Computed values

## a-In–Sn–Te (18 at.% In, 14 at.% Sn and 68 at.% Te)
r2SCAN with HSE06's shift results
remark: a learned potential made the glass
n at 1550 nm: 4.390